DFT results

formula, symmetry, case, method, remark, result
Ti2RhPtSi2, P-6m2, same cell size and shape as Ti2RhPtGa2, MS-PBEl, -, density of states N(E) averaged over approximately EF ± 0.2 eV 0.607 states/eV per atom
BaRu2BP, I4mm, -, OFR2, -, density of states N(E) averaged over approximately EF ± 0.2 eV 0.241 states/eV per atom
Ta8Cu, I4/mmm, -, optPBE-vdW, -, density of states N(E) averaged over approximately EF ± 0.2 eV 0.974 states/eV per atom
In2GeO, R-3m, -, r²SCAN, doubtful, density of states N(E) averaged over approximately EF ± 0.2 eV 0.254 states/eV per atom
IrCu, P4/nmm, -, MN12-SX, "doubtful: the k-mesh, or the interpolation on it, may be too coarse", density of states N(E) averaged over approximately EF ± 0.2 eV 0.374 states/eV per atom; mean Fermi speed 5.448 10⁵ m/s
BaSrGa4, P6/mmm, -, r²SCAN, -, density of states N(E) averaged over approximately EF ± 0.2 eV 0.451 states/eV per atom; intraband plasma frequency ωp (isotropic average) 3.397 eV; in-plane Drude plasma frequency 3.974 eV; c-axis unscreened plasma energy 1.741 eV; ⟨ρλ⟩ (orientational average) 23.12 10⁻¹⁶ Ω m²; ρ0λ within the basal plane 17.31 10⁻¹⁶ Ω m²
LaCuSb, P63/mmc, -, AM05, -, density of states N(E) averaged over approximately EF ± 0.2 eV 0.852 states/eV per atom
Cr2InB2, Cmmm, "under uniaxial strain of +4.5% in the [010] direction, other dimensions fixed", v2-sregTM, -, density of states N(E) averaged over approximately EF ± 0.2 eV 0.753 states/eV per atom
SnCo3Ge2, P6/mmm, -, r2SCAN+rVV10, -, density of states N(E) averaged over approximately EF ± 0.2 eV 0.331 states/eV per atom
V4GaAlN2, P-6m2, -, r2SCAN+SOC, -, density of states N(E) averaged over approximately EF ± 0.2 eV 0.705 states/eV per atom
Nb3Pd2, I4/mmm, under biaxial strain of -1.5% in the (001) plane, optB88-vdW, -, density of states N(E) averaged over approximately EF ± 0.2 eV 0.723 states/eV per atom
Ni2SnSb, P-6m2, -1.2% biaxial strain in the (0001) plane, vdW-DF3-opt2, -, density of states N(E) averaged over approximately EF ± 0.2 eV 0.488 states/eV per atom; mean Fermi speed 6.481 10⁵ m/s; total energy per atom referenced to zero strain 2.570 meV/atom; average of the two in-plane principal stresses (tension taken as positive) -2.120 GPa
HfTiMo2Si4, Pm, -, rev-vdW-DF2, -, density of states N(E) averaged over approximately EF ± 0.2 eV 0.483 states/eV per atom
Sn2AsS, R-3m, -, WC, -, density of states N(E) averaged over approximately EF ± 0.2 eV 0.528 states/eV per atom
Hf2TaCN2, I4mm, same cell size and shape as Hf2ZrCN2, HSE12s+SOC, -, density of states N(E) averaged over approximately EF ± 0.2 eV 0.245 states/eV per atom
CaF2-type PtAl2, -, -, HSE06, -, density of states N(E) averaged over approximately EF ± 0.2 eV 0.336 states/eV per atom; mean Fermi speed 11.73 10⁵ m/s